DFT results

An O atom (bonded to 1 In and 3 Ga at 1.88 to 2.40 Å) in amorphous oxide with a metal composition of In:Ga:Zn = 2:3:1 (pristine structure from quench run 3) was studied in r2SCAN with semicore states (remark: such values missed their lab check; a learned potential made the glass), where its C_Q(¹⁷O) equals 3.26 MHz. Within r2SCAN, B on Al's site next to Ca on Al's site in wurtzite AlN (space group P63mc) (charge 0, Cs symmetry, local vibrational mode: the highest of 2, mainly a stretch of N-B) is found to have a mode kinetic energy fraction on the defect B of 0.59, a modal KE fraction (N neighbour, 1.44 Å from defect B) of 0.37 and an angle of the mode eigenvector to the crystallographic c axis at the defect's boron atom of 8 deg. Within r2SCAN ΔSCF on r2SCAN+rVV10 geometries, a surface Hf atom (bonded to 6 O, and to Cl of the adsorbate; 3.2 Å below the adsorbate-free surface's top heavy atom; one of 2 alike) beside reacted WCl6 (split into Cl5W (on Hf and O) and Cl (on Hf)) on am-HfO2 with a surface OH concentration of 6.7 per nm² (surface concentration Γ = 0.84 nm⁻²) (remark: its lab check passed, but had no case like this; one small patch, and a learned potential made the glass; its calibration, in a metal, may not carry over; other products may be lower; less sure for a transition metal in a compound) is found to have a Hf 4f7/2 binding energy (referenced to the vacuum level of the adsorbate-free surface, calibrated to one measured line) of 21.23 eV. Within PW6B95-D3(BJ)//ωB97X-D3(BJ), the reactant complex of the gas-phase oxidative addition Ru(CH3)Cp(CO) + CH3CH2I → Ru(C2H5)(CH3)CpI(CO) (singlet) (remark: not checked against measurements) is found to have an enthalpy relative to the separated reactants at 298 K of -88.7 kJ/mol. The reaction SnH3* + H* → SnH2* + H2(g) (elimination from an adsorbed fragment; the group's H leaves with the other site's H) at two bonded surface atoms (Ge-SnH3 and Ge-H) on otherwise H-terminated Si(110) (lateral cell size 1.25 nm²) was studied in HSE06-D3(BJ)//r2SCAN+rVV10 (remark: not checked against measurements), where its reaction barrier equals 1.56 eV. Within PBEsol on r2SCAN+rVV10 geometries, a short-circuited metal-insulator-metal stack (metal: Al(111), insulator: wurtzite Al0.86B0.14N(0001)) (8 cation layers thick, ordered alloy with minority cations in zigzag chains, fcc Al strained to match the film, abrupt interfaces, single domain) (remark: the same calculation in HSE06 missed its lab check; the electrode is strained by up to 5.2%; an electrode reconstructed) is found to have an electron injection barrier at the electrode from which the polarization points away of 2.25 eV, an n-type SBH (polarization into the interface) of 2.28 eV, a hole SBH at the interface on the tail side of the polarization vector of 2.21 eV and a p-type SBH (polarization into the interface) of 2.18 eV. a V_O–H complex near the Ge(001)/HfO2 interface (located 0.4 Å into the amorphous HfO2 film from interface 1, the upper (001) germanium surface) was studied in HSE06 (remark: one site in one model; includes a wider rearrangement of the stack; the passivant doesn't stay bonded at the defect; not checked against measurements), where its E_b(H) at constant q = -1 (vs. free H atom, E_b > 0 means bound) equals 3.09 eV. A Zn atom (neighbours O at 1.92, 1.92 and 1.94 Å; H at 1.80 Å; nearest metal Ga at 2.80 Å; 1.8 Å from the defect) at an O vacancy holding one H (charge 0; as H on metal; the missing O was bonded to 1 Ga and 2 Zn; nearest metals Ga at 1.6 Å, Zn at 1.9 Å, Zn at 1.9 Å, Zn at 2.9 Å and Ga at 3.2 Å) in amorphous gallium zinc oxide with an atomic Ga:Zn ratio of 1:5 was studied in LAK on r2SCAN geometries (remark: a learned potential made the glass; it may ionize in a larger cell; this form is never the stable one in HSE06), where its s-orbital spin population in the atom's PAW sphere equals 0.010 electrons, its spin-up minus spin-down p occupancy of the atom's PAW sphere equals 0.020 electrons and its d spin density integrated over the atom's PAW sphere equals 0.009 electrons. Within HSE06 on r2SCAN geometries, an Ag atom inserted into amorphous SiBCN containing 8% H (E_F = (E_VBM + E_CBM)/2) (remark: not checked against measurements; the glass is a bond-switching model; no lower charge was tried; the guest binds to a flaw of the glass in some cells) is found to have a thermodynamically stable charge state of 1 e. Within HSE06 on r2SCAN geometries, a Ga atom (bonded to 6 O; 3.65 Å from the defect) at interstitial H (charge +1; as a hydroxyl; nearest metals Ga at 2.5 Å, Ga at 2.5 Å, Ga at 2.8 Å, Ga at 2.8 Å and In at 3.0 Å) in amorphous oxide with a metal composition of In:Ga:Zn = 1:4:1 (remark: such values missed their lab check; a learned potential made the glass; the sign means little, as η is near 1) is found to have a quadrupole interaction constant C_Q of the ⁷¹Ga nucleus of -23.9 MHz. Ar trapped at a vacancy of Ti in TiSi2 (space group Cmcm) (Ar next to 10 Si and 2 Ti) was studied in r2SCAN, where its Bader charge on Ar equals -0.32 e and its volume of the Ar atom's Bader basin equals 14.3 Å^3. Within r2SCAN-D4//ωB97X-D3(BJ), the gas-phase dissociative electron attachment e⁻ + Se(OH)(OtBu) → Se(OtBu) + OH⁻ (remark: not checked against measurements) is found to have a thermochemical onset at 0 K of 1.15 eV.